Simulation summary

crystal  space group  system  theory  remark  result
w-aluminum nitride  -  C_N-Y_Al associate, charge +3, atom: Al with 4 N at 1.81 to 2.28 Å and 1 C at 1.99 Å, 2.0 Å from the defect  HSE06 ΔSCF on r2SCAN geometries  such values missed their lab check, which had only other elements; an unsure alignment  ΔBE(Al 2p) vs. defect-free bulk 1.74 eV
reactant complex of the gas-phase reaction Hf(CH3O)(MeCp)2(CH3) + Si(O)(OSiH3)2 → Hf(OSi(OCH3)(OSiH3)2)(MeCp)2(CH3)  -  singlet; second reactant: a molecular model of a silanone, which is an Si=O; surface modeled: silica  PBE0-D3(BJ)//ωB97X-D3(BJ)  not checked against measurements  298 K enthalpy referenced to the isolated reactants -187.8 kJ/mol
amorphous In-Ga-Zn oxide (In:Ga:Zn = 2:1:2)  -  mean spectrum of 8 random O atoms, defect-free, quenched sample 7, 1 eV broadening, energy scale calibrated to ZnO's measured peak  r2SCAN with half a core hole  not checked against measurements; a learned potential made the glass  O K-edge XAS peak cross-section (1st of 2 peaks) 0.91 Mb; cross section at the 2nd of 2 maxima in the O K-edge NEXAFS 1.05 Mb
gaseous Ge(iPr)Cl3  -  name: trichloro(isopropyl)germane  binary-encounter-Bethe (BEB) theory on G0W0 levels//ωB97X-D3(BJ)  this method missed its lab check  maximum total electron-impact ionization cross section 21.8 Å²
h-boron nitride  P6₃/mmc  C_B-Va_N associate, at the measured lattice, charge -1, spin 1/2, about C1 symmetry, nucleus: B with 3 N at 1.42 to 1.47 Å, 2.42 Å from the atom with the most spin  r2SCAN on HSE06 geometries  this charge is never the stable one; in a test radical the isotropic part was over 25% off the all-electron value  isotropic hyperfine parameter a for ¹¹B 1.48 MHz; b(¹¹B) (A∥ = a + 2b) 1.61 MHz
gaseous Zr(OMe)4(NHMe2)  -  name: (dimethylamine)tetramethoxozirconium  ωB97M-V//ωB97X-D3(BJ)  not checked against measurements; DFT may falsely share the charge between the ion's pieces  adiabatic ionization energy (cation is a weakly bound complex of fragments) 7.77 eV
low-density a-InGaZnO₄ (5.24 g/cm³) with interstitial Cl  -  where the charge -1 state is a chloride ion with Cl bound to one Zn at 2.39 Å and one In at 2.79 Å, Fermi energy at the conduction band edge, relative to half a Cl₂ molecule  DD-PBE0  a learned potential made the glass; not checked against measurements; one site in one model  energy of formation for charge state -1 -2.06 eV
P_In point defect close to the Al₂O₃/InP(001) interface, In-terminated on the InP side  -  at 0.9 Å into InP off interface 1, the cation-terminated InP (001) upper face bordering Al₂O₃, with bonds to 2 O and 2 P  HSE06  one site in one model; one charge is only metastable; includes a wider rearrangement of the stack; not converged with the cell's size; this method missed its lab check; includes rebonding  ET,vert(-2→-1) − EV(InP) 1.03 eV; relaxation energy after the vertical transition from charge -2 to -1 0.87 eV; ΔQ (-1/-2) 26.0 amu^½ Å
aqueous conversion of [Mo(C6H6O7)(OH)2(H2O)] (distorted octahedral, triplet, ligand bound by 1 alcohol OH and 2 carboxyl O, protonated at carboxyl O and coordinated alcohol O) to [MoO(C6H6O7)(H2O)3] (octahedral, singlet, ligand bound by 1 alcohol O and 1 carboxyl O, protonated at carboxyl O ×2)  -  balanced by liquid water; ligand, in any protonation state: citrate  ωB97M-V/SMD//B3LYP-D4 with no outer waters  not checked against measurements  ΔG° at 25 °C 5.5 kJ/mol
amorphous In-Zn oxide (In:Zn = 1:3)  -  Zn atom (with a share of the trapped electrons; neighbours O at 1.94, 2.08 and 2.11 Å; nearest metal Zn at 2.45 Å; 2.38 Å from the defect) at interstitial H (charge -1; as a hydroxyl; nearest metals Zn at 2.4 Å, Zn at 2.4 Å, Zn at 2.7 Å, Zn at 2.8 Å and Zn at 2.9 Å)  LAK on r2SCAN geometries  such values missed their lab check; a learned potential made the glass; it may ionize in a larger cell; metals trap two of the electrons, and in HSE06 such forms are almost never as stable as charge +1; includes a lasting rearrangement of the glass  electric quadrupole interaction constant C_Q(⁶⁷Zn) -23.5 MHz; electric-field-gradient (EFG) asymmetry η 0.71
rhodium  Fm-3m  free-standing (110) slab, 2.96 nm thick,, 22-layer slab at 300 K, current in the [001] direction  RPBE on rescaled r2SCAN geometries  not checked against measurements; functionals differ widely on its moments  G_ball/W (ΔEF = -0.2 eV) 48.1 G₀/nm; G_ball/W (ΔEF = -0.1 eV) 52.4 G₀/nm; G_ball/W (ΔEF = +0.1 eV) 62.5 G₀/nm; G_ball/W (ΔEF = +0.2 eV) 69.6 G₀/nm
tantalum nitride  P-62m  Ga_Ta, lowest-energy inequivalent site, rich limits bounded by the elemental phases or spontaneous vacancy formation, competing compounds not considered  RPBE on r2SCAN geometries  not checked against measurements; may not be converged with the cell's size  solution energy of Ga under Ta-rich conditions, relative to bulk Ga 3.06 eV; solution energy of Ga under N-rich conditions, relative to bulk Ga 1.09 eV